[DFT-PBE] ordered AgAl0.5Ga0.5S2 in I-4, no. 82: E_form = -0.64 eV atom⁻¹
[DFT (LDA)] O4ScTa in Pnc2, no. 30 (remark: doubtful: it includes the strain energy of another functional's geometry): E_form = -3.57 eV atom⁻¹